Computed values

| formula | case | method | remark | result |
|---|---|---|---|---|
| OH-terminated α-cristobalite SiO2(101) bearing 4.9 single Si–OH groups per square nanometer | C atom (in C10H16, which has no bond to the surface; bonded to 3 C; one of 4 alike) of reacted Sr(C5Me5)2 (split into C10H15Sr (on O) and C10H16 (with H from the slab, with no bond to the surface)), θ = 0.61 nm⁻² | PBEsol ΔSCF on r2SCAN+rVV10 geometries | not checked against measurements; other products may be lower | core-level C 1s binding-energy shift (relative to C bonded to 3 C and Sr in gaseous Sr(C5Me5)2) 0.72 eV |
| aqueous oxidation of the Si-Si bond of SiH2(NH2)-SiH3 (a cluster model of silicon-rich nitride) by H2O2 | extra explicit H2O: 3, etchant: 1 mol/L, reaction type: multistep oxidation | DLPNO-CCSD(T)/CBS//B3LYP-D4 plus ωB97M-V/SMD solvation | this method missed its lab check; no saddle was found, so a constrained structure stands in for it | G(TS1) − G(separated reactants) for Si–O formation at 25 °C 67.2 kJ mol⁻¹ |
| clean Si0.75Ge0.25(001)-2×1, strained to the lattice of Si (−1.0%) | reaction Pb (adatom) + Si (top layer) → Pb (top layer) + Si (adatom) (an adatom's exchange into the top layer), 2.36 nm² cell | r2SCAN+rVV10 | not checked against measurements; one random arrangement of the alloy | reaction energy (ΔE_rxn) 0.35 eV |
| P21/c-phase HfO2 with 12.5% of the cation sites taken by Gd and 6.25% of the anion sites taken by F | stress-free, Hf28Gd4O60F4 SQS supercell, one configuration | hybrid DFT (HSE06) | not checked against measurements; 4f levels left out | computed band gap (counting any defect levels) 5.86 eV |
| Ga-site vacancy close to the Al2SiO5/GaN(0001) interface | 4.1 Å deep in GaN from interface 2, the N-polar (000-1) face of GaN in contact with Al2SiO5, 4-fold N coordinated | TASK | one site in one model; a nearby site is lower; a lower state of another sort isn't counted; the same calculation in HSE06 missed its lab check | E(-2/-3) − EV, with EV of GaN 1.79 eV |
| amorphous 1:4:1 indium-gallium-zinc oxide | H atom (neighbours Ga at 1.56 Å (which has 3 O); nearest O at 2.37 and 2.48 Å) at an O vacancy holding two H (charge 0; as two H on metals; the missing O was bonded to 2 Ga and 1 Zn; nearest metals Ga at 1.8 Å, Ga at 2.4 Å, Zn at 2.6 Å, Ga at 3.0 Å and Ga at 3.6 Å) | HSE06 on r2SCAN geometries | such values missed their lab check, which had only other elements; a learned potential made the glass; includes a lasting rearrangement of the glass | ²H QCC (C_Q) 0.074 MHz; EFG asymmetry parameter η 0.14 |
| gas-phase dissociation P(NH2)(OtBu)2⁻ (in loosely held pieces) → P(OtBu)2 + NH2⁻ | - | ωB97M-V//ωB97X-D3(BJ) | not checked against measurements; the ion is at best metastable | energy of dissociation at 0 K 2.72 eV |
| SiH2I–I bond-breaking step SiH2I2* → SiH2I* + I* on Si-terminated t-MoSi2(112) with 4.0 PF3 nm⁻² preadsorbed | lateral cell area: 1.24 nm² | r2SCAN+rVV10//rev-vdW-DF2 | the same calculation in rev-vdW-DF2 missed its lab check on clean surfaces' barriers; the layer has a lower arrangement that the search missed; the surface itself rearranges; counts from the reactant's rearranged layer; the top may be too high, as its layer is in a higher form than the reactant's; the search may have missed a lower arrangement of the layer; only an estimate, as no saddle converged; it binds differently on the clean surface | ΔETS relative to the clean surface (gas-phase reference for both) 0.05 eV |
| the gas-phase oxidative addition RhH(CO)3 + CH3OH → RhH2(CH3O)(CO)3 | - | ωB97X-D3(BJ) | - | entropy of activation at 298 K with respect to the free reactants (singlet channel, 1 bar standard state) -161.0 J/(mol K); ΔZPE‡ (singlet, relative to separated reactants) -5.5 kJ mol⁻¹ |
| amorphous In-Ga-Zn oxide (In:Ga:Zn = 2:1:3) | O atom (bonded to 1 Ga and 2 Zn; 2.86 Å from the defect) at an O vacancy (charge +2; the missing O was bonded to 1 Ga and 3 Zn; nearest metals Zn at 2.3 Å, Zn at 2.4 Å, Zn at 2.6 Å, Ga at 3.0 Å and Zn at 3.4 Å) | LAK on r2SCAN geometries | such values missed their lab check; a learned potential made the glass | ¹⁷O QCC (C_Q) 3.14 MHz |
| elementary step *SiIN(C(CH3)(NCH(CH3)2))(CH(CH3)2) → *SiN(C(CH3)(NCH(CH3)2))(CH(CH3)2) + *I on the Co/Si termination of CoSi2(110) | - | harmonic transition-state theory on optB88-vdW//rev-vdW-DF2 | the same calculation in rev-vdW-DF2 missed its lab check on barriers; the barrier may be too low, as DFT didn't follow the whole path | log10 of the forward rate constant in s⁻¹ at 200 °C 10.1; log10 of the forward rate constant in s⁻¹ at 300 °C 10.6; log10 of the forward rate constant in s⁻¹ at 400 °C 10.9; lg(k_rev/s⁻¹) at 300 °C, site-normalised, unit coverages 3.3 |
| heavily chlorine-doped ZnSe (F-43m, 1.4×10²¹ dopant atoms/cm³ on 6.25% of the selenium sites) | periodically doped with neutral impurities, r2SCAN cell parameters from before doping, excluding SOC | HSE06 on r2SCAN geometries | this method missed its lab check; the sampled k-points may miss some valleys | Fermi level with the valence band maximum set to zero 3.703 eV; optical band gap widening 1.475 eV; electron optical effective mass 0.402 mₑ; bare plasma energy 2.17 eV |